First-principles data

We ran optB88-vdW on Ga<sub>2</sub>Al<sub>2</sub>BP<sub>5</sub> (R3m) and found that its directional harmonic mean hole mass ⟨1/m<sub>h</sub>*⟩⁻¹ is 0.270 m₀.

We ran r2SCAN+rVV10 on HfSeH<sub>2</sub> (R-3m) and found that its directional harmonic mean hole mass ⟨1/m<sub>h</sub>*⟩⁻¹ is 0.563 m₀.

When Ba4AlGa3O10 (Fmm2) is calculated with DFT-LDA (remark: doubtful), the directional harmonic mean hole mass ⟨1/m<sub>h</sub>*⟩⁻¹ is 2.017 m₀.

We ran optB88-vdW on CuInSnS<sub>4</sub> (I-4) and found that its directional harmonic mean hole mass ⟨1/m<sub>h</sub>*⟩⁻¹ is 0.315 m₀, its Voigt–Reuss–Hill shear modulus is 9.06 GPa, its E<sub>VRH</sub> is 25.04 GPa, its elastic tensor component C<sub>11</sub> is 42.42 GPa and its elastic tensor component C<sub>12</sub> is 30.20 GPa.